Simulation summary

Q: What does PBE give for an ultrathin sheet of ordered AlSe0.5S0.5 (remark: doubtful)?
A: The ionization energy is 5.9 eV.